Computed values

Calculations on SiH2(NEt2)2 adsorbed on bare α-quartz SiO2(0001), closed by siloxane bridges (coverage 0.70 per nm², intact) with RPBE-D3//r2SCAN+rVV10 (remark: not checked against measurements) yield an E_slab+ads − E_slab − E_ads,free of -0.61 eV.